Simulation summary

Task: estimate the r2SCAN result for V2Mo2O11 in Pmmn.
Answer: density 3.86 g/cm³, energy above competing phases 36 meV/atom and cohesive energy 5.68 eV/atom

Task: estimate the r2SCAN result for In31Bi29O in Cm.
Answer: density 8.38 g/cm³, energy above competing phases 78 meV/atom, cohesive energy 2.41 eV/atom and states at Fermi level 0.24 per eV per atom

Task: estimate the r2SCAN+U result for Li3Ni2SbO6 in Fddd.
Answer: density 5.27 g/cm³ and energy above competing phases -29 meV/atom

Q: What does r2SCAN give for Hf3TaRu4 in Im-3m?
A: The density is 14.09 g/cm³, the energy above competing phases is 24 meV/atom, the cohesive energy is 7.26 eV/atom and the states at Fermi level is 0.41 per eV per atom.

Q: What does r2SCAN give for Ti14W4B4C17 in R-3m?
A: The density is 7.14 g/cm³, the energy above competing phases is 85 meV/atom, the cohesive energy is 7.20 eV/atom and the states at Fermi level is 0.13 per eV per atom.

Task: estimate the r2SCAN+rVV10 result for NdAuTe in P4/nmm.
Answer: density 9.50 g/cm³ and states at Fermi level 0.058 per eV per atom

Task: estimate the r2SCAN+D4 result for Lu4GeC2 in R-3m.
Answer: density 9.74 g/cm³, energy above competing phases 69 meV/atom and states at Fermi level 0.26 per eV per atom

Q: What does r2SCAN give for Ru4Ga3Ge4 in P-4c2?
A: The density is 9.20 g/cm³, the energy above competing phases is 67 meV/atom, the cohesive energy is 4.76 eV/atom and the states at Fermi level is 0.53 per eV per atom.

Task: estimate the r2SCAN+rVV10 result for HoPSe4 in P-1.
Answer: density 5.29 g/cm³ and energy above competing phases -30 meV/atom

Q: What does r2SCAN+rVV10 give for CaInN in Cmcm?
A: The density is 5.30 g/cm³, the energy above competing phases is -62 meV/atom, the cohesive energy is 4.02 eV/atom and the states at Fermi level is 0.04 per eV per atom.

Q: What does r2SCAN+U give for Cs6InGaNb8W8O48 in P1 (no spin)?
A: The density is 5.80 g/cm³.

Q: What does optB86b-vdW give for MoAs2Te2 in P3m1?
A: The density is 6.53 g/cm³ and the energy above competing phases is 27 meV/atom.

Task: estimate the r2SCAN result for Tl2CeO3 in C2/m.
Answer: density 8.85 g/cm³ and cohesive energy 4.82 eV/atom

Task: estimate the r2SCAN+rVV10 result for CaPb2O2Br2 in C2/m.
Answer: density 6.45 g/cm³, energy above competing phases -8 meV/atom and cohesive energy 4.25 eV/atom

Task: estimate the r2SCAN+U result for triclinic cupric tungstate.
Answer: density 7.74 g/cm³ and energy above competing phases 7 meV/atom
Experimentally, CuWO4 (P-1) has a density of 7.5 g/cm³ (298 K).

Task: estimate the r2SCAN+rVV10 result for AlTa4Te4 in Pbam.
Answer: density 8.85 g/cm³, energy above competing phases -6 meV/atom, cohesive energy 5.64 eV/atom and states at Fermi level 0.56 per eV per atom

Task: estimate the r2SCAN result for Eu3Sc4O9 in R3.
Answer: density 5.98 g/cm³ and cohesive energy 6.53 eV/atom

Task: estimate the r2SCAN result for CdZnPBr in Pna21.
Answer: density 4.56 g/cm³, energy above competing phases 19 meV/atom and cohesive energy 2.35 eV/atom

Q: What does r2SCAN give for Y2Ac3Al3O12 in Ia-3d?
A: The density is 6.53 g/cm³, the energy above competing phases is 59 meV/atom and the cohesive energy is 6.79 eV/atom.

Q: What does r2SCAN give for Sc2CuSi in Pmc21?
A: The density is 4.14 g/cm³, the energy above competing phases is 42 meV/atom, the cohesive energy is 4.72 eV/atom and the states at Fermi level is 0.61 per eV per atom.

Task: estimate the r2SCAN result for Sc2Ta7O2 in I4/mmm.
Answer: density 13.29 g/cm³, energy above competing phases 107 meV/atom, cohesive energy 7.38 eV/atom and states at Fermi level 0.86 per eV per atom

Task: estimate the r2SCAN+rVV10 result for CsCu3O2 in P-3m1.
Answer: density 4.88 g/cm³, energy above competing phases 6 meV/atom and cohesive energy 3.96 eV/atom

Q: What does r2SCAN give for Eu6ClF13 in P3?
A: The density is 6.06 g/cm³, the energy above competing phases is 24 meV/atom, the cohesive energy is 5.39 eV/atom and the states at Fermi level is 1.50 per eV per atom.

Q: What does LAK give for Be11Al2Si11P24 in C2?
A: The density is 2.42 g/cm³ and the energy above competing phases is 34 meV/atom.